DFT results

crystal & space group & system & functional & remark & result \\
\hline
the reaction cyclo[CH(SiCl3)CHCHCHCH]* → cyclo[CH(SiCl2)CHCHCHCH]* + Cl* on Si-terminated tetragonal MoSi2(112) & - & - & harmonic transition-state theory on optB88-vdW//rev-vdW-DF2 & the same calculation in rev-vdW-DF2 missed its lab check on barriers & lg(k$_{fwd}$/s⁻¹) at 200 °C -2.5; lg(k$_{fwd}$/s⁻¹) at 300 °C 0.5; lg(k$_{fwd}$/s⁻¹) at 400 °C 2.6; log10 γ at 300 °C, γ = reaction probability per gas-surface collision -1.8 \\
gas-phase reaction Sc(acac)3 → Sc(acac)2(CH3) + CH3C(O)CHCO & - & acac: acetylacetonate & r2SCAN-D4//PBE0-D3(BJ) & not checked against measurements & heat of reaction, ΔH, at 298 K 350.1 kJ mol⁻¹ \\
rhodium interstitial in hydrogenated SiCN glass, 39 at.% hydrogen & - & defect charge +1, ensemble average over cells & r²SCAN & not checked against measurements; the glass is a bond-switching model; a lower path may be missing & migration barrier over 10 Å from the lowest-energy site 2.66 eV \\
CoSi$_{2}$ & Fm$\bar{3}$m & isolated [100] nanowire with a diameter of 1.2 nm, made, 48 atoms/cell, cell formula Co$_{16}$Si$_{32}$ & PBEsol on rescaled r2SCAN geometries & not checked against measurements & formation energy per atom relative to the parent bulk crystal at 0 K 0.589 eV/atom; surface excess energy based on nominal area at 0 K 2.26 J/m² \\
D022 Al$_{3}$Nb & - & D0_22 structure & r²SCAN & not checked against measurements & specific Sharvin conductance, (001) plane 0.101 ×10¹⁵ S/m²; specific Sharvin conductance, (100) plane 0.0872 ×10¹⁵ S/m²; specific Sharvin conductance, (110) plane 0.0855 ×10¹⁵ S/m²; specific Sharvin conductance, (101) plane 0.0947 ×10¹⁵ S/m²; specific Sharvin conductance, (111) plane 0.0909 ×10¹⁵ S/m²; direction-averaged specific Sharvin conductance 0.0967 ×10¹⁵ S/m² \\
amorphous Ga2O3 & - & Ga atom (bonded to 5 O; 2.99 Å from the defect) at interstitial H (charge +1; as a hydroxyl; nearest metals Ga at 2.2 Å, Ga at 2.3 Å, Ga at 2.6 Å, Ga at 2.9 Å and Ga at 2.9 Å) & HSE06 on r2SCAN geometries & such values missed their lab check; a learned potential made the glass; includes a lasting rearrangement of the glass & ⁷¹Ga quadrupole coupling C_Q (eQV_zz/h) -21.2 MHz \\
a-SiO$_{2}$ with OH:Si = 1:6 (Si$_{36}$O$_{75}$H$_{6}$ cell) & - & reaction Si-OH + HF → Si-F + H2O of one molecule with one Si-OH bond, local geometry of one 1.62 Å bond selected for an energetically low transition state: target Si linked to 4 O, outgoing O to 1 H and 1 Si at 122° relative to the reacting bond & r2SCAN on r2SCAN+rVV10 geometries & not checked against measurements; the glass is a bond-switching model; counted from a lower form of the glass & pre-reactive complex energy relative to the separated reactants (free molecule and empty glass) -0.40 eV \\
Co & Fm$\bar{3}$m & isolated [110] nanowire with a diameter of 0.46 nm, made, 4-atom repeat unit, axial transport at 300 K & r2SCAN on rescaled PBEsol geometries & not checked against measurements & ballistic conductance G$_{b}$ 3.96 G₀; ballistic conductance per unit area 1.76 ×10¹⁵ S/m²; per-area ballistic conductance ratio (G/A)/(G/A)_bulk 1.35; fraction of bulk conductivity at the same constant scattering time 1.32; majority-spin ballistic conductance fraction G$_{maj}$/(G$_{maj}$ + G$_{min}$) 38 % \\
[Sc(H$_{2}$O)$_{7}$]³⁺(aq) + C$_{3}$H$_{2}$O$_{4}$²⁻(aq) ⇌ [Sc(C$_{3}$H$_{2}$O$_{4}$)(H$_{2}$O)$_{4}$]⁺(aq) + 3 H$_{2}$O & - & ligand, in any protonation state: malonate & ωB97M-V/SMD//B3LYP-D4 with 12 explicit outer waters plus a DLPNO-CCSD(T) correction found without them & the same calculation in ωB97M-V/SMD missed its lab check; the method's mean absolute error on like measurements is 2.3 log units & base-10 logarithm of the binding constant K at 25 °C 14.3 \\
amorphous HfSiO4 & - & reaction Si-O + H2O → Si-OH + H-O of one molecule with one Si-O bond, at one 1.61 Å bond picked as typical, with the attacked Si bonded to 4 O, and the leaving O to 1 Si and 2 Hf at angles of 96° and 159° to the bond, in the product & r2SCAN+rVV10 & a learned potential made the glass; other bonds change too; the attacked bond doesn't fully break & net Bader charge of the silicon atom under attack 3.24 e; Bader charge on the leaving O atom -1.44 e; Bader charge of the oxygen from the molecule -1.37 e; Bader charge of the transferred hydrogen 0.66 e \\
reaction of the HF$_{2}$⁻ anion with SiH$_{2}$(GeH$_{3}$)–GeH$_{3}$ (model compound for SiGe) that cleaves the Si–Ge linkage in water & - & 1 M etchant, 3 more waters treated explicitly, associative channel, distinct from the lowest-lying path found & ωB97M-V/C-PCM//B3LYP-D4 & this method missed its lab check; rough, as a constrained structure stands in for a saddle; ωB97M-V's barriers for Ge and SiGe are far above those from measured etch rates & effective activation Gibbs energy at 25 °C (maximum rise above the lowest preceding minimum, reactants included) 91.4 kJ mol⁻¹ \\
atomic fluorine incorporated interstitially just below the Al-terminated (001) facet of θ-CuAl$_{2}$ & - & weakest-bound of 4 F_ads per cell (5.5 nm⁻²) taken to its lowest-energy site with depth between 2.15 and 5 Å, the rest remaining F_ads & r2SCAN+rVV10 on rescaled rev-vdW-DF2 geometries & the same calculation in rev-vdW-DF2 missed its lab check on pure metals & energy relative to adsorbed F 1.54 eV \\
an isolated pair of neutral Cd and Ir atoms & - & lowest electronic state found, head-on collision, by centre-of-mass energy & scalar-relativistic MP2 & not checked against measurements & closest-approach distance at 300 eV 0.988 Å \\
MoN & Pnma & Cu migration by the interstitial mechanism, axes b < c < a & RPBE on r2SCAN geometries & not checked against measurements; the perfect host can distort, which makes this less sure & activation energy for migration in the [010] direction 1.53 eV; in-plane migration barrier, (100) plane 1.70 eV; activation energy for migration in three dimensions 2.25 eV; solution energy at the highest saddle point, relative to bulk Cu 7.89 eV \\
α-quartz SiO2 & P3221 & interstitial F next to interstitial H, charge -1, spin 1/2, about C1 symmetry, nucleus: O with 2 Si at 1.60 to 1.62 Å, 2.57 Å from the atom with the most spin, the higher in isotropic coupling's size of 2 such & HSE06 & this charge is never the stable one & ¹⁷O hyperfine coupling (A$_{xx}$ + A$_{yy}$ + A$_{zz}$)/3 -6.08 MHz; anisotropic ¹⁷O hyperfine coupling constant b (A∥ = a + 2b) -2.51 MHz; nuclear quadrupole coupling constant of ¹⁷O -5.25 MHz; quadrupolar asymmetry parameter η$_{Q}$ 0.11; integrated spin magnetization in the atom's Voronoi volume 0.013 electrons; PAW-sphere s spin population of the atom 0.001 electrons \\
Si(100)-(2×1):F with one F per dimer atom & - & etch step (*Si)2(*SiF)SiF + HF(g) → (*Si)2SiF2 + *SiHF (HF breaking the Si-Si dimer bond; biaxially strained by -2%), 1.14 nm² supercell & transition-state theory on RPBE//r2SCAN+rVV10 & r2SCAN+rVV10 missed its lab check on barriers & log10 of the rate of passage through the TS in s⁻¹ per free site from the gas-phase reactant at 1 Torr and 25 °C -22.6; log10 of the rate of passage through the TS in s⁻¹ per free site from the gas-phase reactant at 1 Torr and 250 °C -11.7; log10 of the rate of passage through the TS in s⁻¹ per free site from the gas-phase reactant at 1 Torr and 600 °C -5.8 \\
gas-phase reaction Al(CH3CH(CH2)CH3)2(CH3O) → Al(CH3CH(CH2)CH3)(CH3O)(CH3) + CH3CHCH2 & - & - & ωB97M-V//PBE0-D3(BJ) & this method missed its lab check & heat of reaction, ΔH, at 298 K 77.6 kJ mol⁻¹ \\
amorphous InGaZnO4 & - & O atom (bonded to 1 In and 3 Zn; 2.83 Å from the defect) at an O vacancy holding two H (charge +2; as one H on metal and a hydroxyl; the missing O was bonded to 3 In; nearest metals In at 2.0 Å, In at 2.1 Å, In at 2.3 Å, Zn at 3.1 Å and In at 3.2 Å) & LAK on r2SCAN geometries & such values missed their lab check; a learned potential made the glass & ¹⁷O quadrupolar coupling constant C_Q -1.19 MHz \\
gas-phase reaction GaF$_{3}$ + N$_{2}$H$_{4}$ → Ga(NH$_{2}$NH)F$_{2}$ + HF & - & - & ωB97X-D3(BJ) & - & internuclear separation of the reacting Ga–F bond in the first reactant 1.73 Å; Mayer bond index for the Ga-F bond that reacts in the first reactant 1.06; net charge on the Ga atom in reactant 1 by Hirshfeld partitioning 0.83 e; d(H–N) of the reacting bond in the second reactant 1.02 Å; H-N Mayer BO (reacting bond, reactant 2) 0.99 \\
fourth transition state in the aqueous cleavage of the Si-O bond of Si(OSiH3)F2-OSiH3 (a cluster model of SiO2) by F⁻ & - & 3 further explicit waters, etchant at 1 mol/L, associative path; at this point: Si-O breaks & ωB97M-V/SMD//B3LYP-D4 & - & bond order (Wiberg) of the Si–O linkage to the departing fragment 0.13; q$_{IAO}$(central Si) 1.96 e; IAO charge on the leaving O -0.89 e \\
aqueous [MoO$_{3}$(C$_{3}$H$_{2}$O$_{4}$)(H$_{2}$O)]²⁻ ion & - & octahedral, singlet, ligand bound by 2 carboxyl O; ligand, in any protonation state: malonate & B3LYP-D4/C-PCM with 12 explicit outer waters & - & ⟨r(Mo–O_carboxyl)⟩ 2.197 Å; average Mo–O distance to the oxo ligands 1.747 Å; d$_{avg}$(Mo–OH₂) 2.279 Å; number of solute–outer water hydrogen bonds with the solute as donor 2; number of H-bonds accepted from outer-shell waters 9 \\
gas-phase dissociative electron attachment e⁻ + AlH(SMe) → AlH + SMe⁻ & - & - & r2SCAN-D4//ωB97X-D3(BJ) & not checked against measurements & thermochemical onset at 0 K 0.96 eV \\
monoclinic (P21/c) HfO2 & - & clamped to the polar phase's (011) plane at -3% biaxial strain, in its own lowest orientation & r²SCAN & not checked against measurements & one third of the trace of the static dielectric tensor at fixed strain 19.0; static permittivity normal to the film (at fixed strain, with its long axis at about 45° to the film's normal, its twofold axis in the film's plane and the normal within its acute angle) 16.9; one third of the trace of the optical dielectric tensor 4.53; smallest principal component of the clamped static dielectric tensor 15.1; median principal value of the static relative permittivity tensor, constant strain 18.9; ε$_{max}$^S (static, largest principal value) 22.9 \\
[NbOF$_{2}$(OH)$_{2}$(H$_{2}$O)]⁻ anion in water & - & distorted octahedral structure, 2S + 1 = 1 & B3LYP-D4/C-PCM with no outer waters & - & highest harmonic vibrational frequency 3839 1/cm \\